DFT results

Q: What does PBEsol give for Pca2₁ HfO2 with 6.25% Sn on the cation sites (Hf30Sn2O64 SQS (one configuration), (111) film strained biaxially by +2%, collective polarization reversal, anions crossing the cation planes, Pbcm-mediated) (remark: not checked against measurements)?
A: The activation barrier for ferroelectric switching is 187.5 meV per formula unit, the energy of the switched state referenced to the as-built state, dopants staying on the same sites is 4.4 meV per formula unit and the Psp (half the switching charge along c) is 73.5 μC/cm2.

Task: estimate the r²SCAN result for 3C-SiC:Zn (F-43m, [Zn] = 1.5×10²¹ cm⁻³, 3.12% of Si sites) (periodic neutral impurities, r2SCAN lattice of the undoped host, spin-orbit coupling neglected) (remark: not checked against measurements; its carriers are neither clearly free nor bound).
Answer: supercell magnetic moment per dopant atom 2 Bohr magnetons, on-site magnetic moment of zinc 0.17 Bohr magnetons and spin magnetic moment on the atoms coordinating Zn 0.64 Bohr magnetons

Q: What does PBEsol (partly with r2SCAN force constants) + T-matrix and Boltzmann transport give for Ce on Ga's site in ZnInGaO4 in R3m (ordered model, charge +1, no free-carrier scattering, 1e20 defects/cm³) (remark: the same calculation in r2SCAN missed its lab check on dopants that give free carriers; the defect's scattering is probably a little low; the real, disordered material conducts heat much less well)?
A: The average phonon-defect scattering rate at 0.5 THz is 0.021 ns⁻¹, the average phonon-defect scattering rate at 1 THz is 0.43 ns⁻¹, the average phonon-defect scattering rate at 1.5 THz is 4.1 ns⁻¹, the average phonon-defect scattering rate at 2 THz is 48 ns⁻¹, the average phonon-defect scattering rate at 3 THz is 73 ns⁻¹ and the average phonon-defect scattering rate at 4 THz is 40 ns⁻¹.

Task: estimate the r2SCAN+rVV10//rev-vdW-DF2 result for *H2O + *O → 2 *OH over Ti5Si3(0001) (Si/Ti-terminated) (remark: not checked against measurements; run without spin, with rev-vdW-DF2's change with spin added; the program warned about an electronic state; an adsorbed atom has sunk below the surface).
Answer: ΔEr (each adsorbed species calculated separately) -0.41 eV

Q: What does harmonic transition-state theory on r2SCAN+rVV10//rev-vdW-DF2 give for the reaction Ru(PhEt)(chd)* → Ru(cyclo[C(CH2CH2)CHCHCHCHCH])(chd)* + H* on Ru(10-15) precovered with 5.9 CO per nm² (1.69 nm² cell, PhEt: ethylbenzene, chd: 1,3-cyclohexadiene) (remark: the same calculation in rev-vdW-DF2 missed its lab check on clean surfaces' barriers; may be too fast, as any rise to the separated fragments isn't counted)?
A: The log10 of the reactive uptake coefficient at 300 °C, excluding site blocking by the layer is 0.0.

Q: What does PBEsol give for a kink in the [1-11]-oriented step on the (110) surface of NiAl in Pm-3m (unreconstructed (6 5 -2) vicinal slab, 8.3 Å between kinks, 7.7 Å terraces, kink with a surplus of 0.5 Al atoms relative to the crystal and its terraces, 9-fold coordinated Ni (neighbours within 2.98 Å))?
A: The z − z_bulk (z along the outward normal of the vicinal surface) is -0.17 angstrom, the mean signed deviation of bond lengths from their bulk values is -2.3 % and the mean energy of the filled d states (EF set to zero) is -2.02 eV.

Q: What does optB88-vdW//rev-vdW-DF2 give for HCO adsorbed on Mo(110) with a precoverage of 10.7 CO nm⁻² (1.12 nm² of surface per periodic cell) (remark: the same calculation in rev-vdW-DF2 missed its lab check on clean surfaces)?
A: The ΔE_form with CH4, H2O and H2 gases as the energy reference is 1.30 eV and the ΔE_ads relative to the clean surface (positive = weaker adsorption) is 1.15 eV.

Q: What does r²SCAN give for migration of the Ta interstitial in hexagonal La2O3 (path: the lowest for long-range travel within one plane, charge +2) (remark: a rival form or path lies close; not checked against measurements)?
A: The migration volume (positive if pressure raises the barrier) is 16.0 Å^3.

Q: What does r2SCAN-D4//ωB97X-D3(BJ) give for the gas-phase dissociative electron attachment e⁻ + ScCl2(OSiMe3) → ScCl2⁻ + OSiMe3 (remark: not checked against measurements)?
A: The thermodynamic threshold energy at 0 K is 4.31 eV.

Task: estimate the r2SCAN+rVV10 result for a surface Si atom (bonded to 3 N, and to N of the adsorbate; 0.3 Å below the adsorbate-free surface's top heavy atom) beside intact adsorbed N2H4 on β-Si3N4 (0001) surface without adsorbates (coverage 0.67 × 10¹⁴ cm⁻²) (remark: the surface is metastable, as it has a lower form).
Answer: distance from Si to its nearest bonded N neighbour 1.62 angstrom, maximum bond distance r_max(Si–N) 1.80 angstrom and surface–adsorbate Si–N bond length 1.84 angstrom

Task: estimate the rev-vdW-DF2//r2SCAN+rVV10 result for the reaction Mg(C5H5)2(g) → MgC5H5* + C5H5* (dissociative adsorption; MgC5H5 goes to the In atom and C5H5 to the P atom) at two top atoms that face each other across a trough (bare In and bare P) on clean InP(110) (1.47 nm² cell) (remark: r2SCAN+rVV10 missed its lab check on barriers; a lower path may exist).
Answer: activation barrier from an intermediate 1.12 eV, relative energy of the transition state (zero = separated reactants) 0.17 eV, ΔE‡_rev (referenced to an intermediate) 0.25 eV and max(Ej − Ei) over all states i and later states j of the reaction path 1.12 eV

Q: What does HSE06 on r2SCAN geometries give for an O atom (bonded to 2 Ga and 2 Zn; 3.73 Å from the defect) at an O vacancy (charge +2; the missing O was bonded to 4 Zn; nearest metals Zn at 2.2 Å, Zn at 2.6 Å, Zn at 2.8 Å, Ga at 3.1 Å and Zn at 3.3 Å) in a-GaZnO (Ga:Zn = 1:2) (remark: such values missed their lab check; a learned potential made the glass; includes a lasting rearrangement of the glass)?
A: The nuclear quadrupole coupling constant C_Q of ¹⁷O is 2.34 MHz.

Q: What does PBEsol at r2SCAN's lattice give for the H–N complex (H_i–N_O) in rutile SnO2 (charge 0, Cs symmetry, local vibrational mode: the 3rd highest of 4, a bend or wag of H across its bond to N)?
A: The harmonic wavenumber ν̃ is 932 1/cm.

Q: What does B3LYP-D4/C-PCM give for the intermediate in the aqueous oxidation of the Si-Si bond of SiF3-Si(GeH3)3 (a cluster model of SiGe) by peracetic acid (3 further explicit waters, etchant at 1 mol/L, multistep oxidation; at this point: adduct)?
A: The d(Si–Si) for the bond to the leaving group is 2.358 angstrom, the interatomic distance between Si and O in the new bond is 1.820 angstrom and the angle between the newly bound group and the leaving group at the reaction center is 85 deg.

Q: What does r2SCAN on HSE06 geometries give for the vacancy–Zr complex (V_N–Zr_Al) in wurtzite AlN (-1 charge state, S = 1/2, symmetry close to Cs)?
A: The total aluminum spin population is 0.41 electrons, the total nitrogen spin population is 0.24 electrons and the total zirconium spin population is 0.35 electrons.

Q: What does LC-ωPBE-D3(BJ)/SMD//B3LYP-D4 give for aqueous-phase Hf–O bond scission by HF + H3O⁺ in the HfO2 model cluster Hf(OH)F2-OHf(OH)3 (3 extra explicit H2O, [preassociated etchant] = 1 M, via initial coordination of the entering group to the metal) (remark: this method missed its lab check; a structure keeps a stray imaginary mode; includes the metal's uptake of water; the metal may hold too few waters; forms with a further bridge, which can be much lower, were left out)?
A: The free energy of the Hf–F bond-forming transition state TS1 relative to the isolated reactants at 25 °C is -128.8 kJ mol⁻¹.